Computed values

formula; space group; system; method; remark; substitution energy [eV]
SnS2; I41/amd, tetragonal; tantalum on the tin site (Ta_{Sn}), substituted fraction x = 1/8; hybrid DFT (HSE06); doubtful: it includes the strain energy of another functional's geometry; -1.4
CoVO4; C2/m, monoclinic; hafnium on the vanadium site (Hf_{V}), substituted fraction x = 1/6; r2SCAN+rVV10; doubtful: it includes the strain energy of another functional's geometry; -0.3
Ta2AlC MAX phase; P63/mmc, hexagonal; iridium on the tantalum site (Ir_{Ta}), substituted fraction x = 1/16; DFT (r2SCAN); -; 2.1
corundum-type Ti2O3; R-3c, rhombohedral; yttrium on the titanium site (Y_{Ti}), substituted fraction x = 1/16; hybrid DFT (HSE06); doubtful: a missing or small moment may come from starting with too little spin, or none; -0.1
orthorhombic BeSiN2; -; indium on the silicon site (In_{Si}), substituted fraction x = 1/8; optB88-vdW; doubtful: it includes the strain energy of another functional's geometry; 6.5
MoSi2-type Ti2Pd; -; tungsten on the palladium site (W_{Pd}), substituted fraction x = 1/9; DFT-LDA; doubtful: it includes the strain energy of another functional's geometry; 1.3
Nb4O5; P42/nmc, tetragonal; nitrogen on the oxygen site (N_{O}) (site 1 of 2), substituted fraction x = 1/20; hybrid DFT (HSE06); -; 3.0
Ti5Se4; I4/m, tetragonal; scandium on the titanium site (Sc_{Ti}) (7-fold site), substituted fraction x = 1/15; PET-OMat-S (machine-learned potential); -; -0.4
SrIrRh2Ga4; R-3m, rhombohedral; sodium on the strontium site (Na_{Sr}), substituted fraction x = 1/4; r2SCAN+SOC; -; 1.4
Mo2SSe2Te; -; oxygen on the sulfur site (O_{S}) in a sheet, substituted fraction x = 1/6; hybrid DFT (HSE06); doubtful: it includes the strain energy of another functional's geometry; -1.0
InGaAlP3; Pm; Si substituting for Ga (site 1 of 2), 1 in 4; DFT (PBEsol); doubtful; 1.2
InGaZnO4; R3m; Cr substituting for In, 1 in 4; r2SCAN+rVV10; -; -1.0
Y3Sc5S8; R-3m, rhombohedral; bismuth on the scandium site (Bi_{Sc}) (site 1 of 3), substituted fraction x = 1/10; AM05; doubtful: it includes the strain energy of another functional's geometry; 4.3
Mo3P; C2, monoclinic; arsenic on the phosphorus site (As_{P}), substituted fraction x = 1/8; DFT (r2SCAN); -; 1.3
PdNiSb; F-43m; Pb substituting for Sb, 1 in 8; DFT (r2SCAN); -; 0.7
LuRhSn; P31m, trigonal; silver on the rhodium site (Ag_{Rh}) (next to 6 Lu and 3 Sn), substituted fraction x = 1/9; DFT (PBEsol); doubtful; 0.8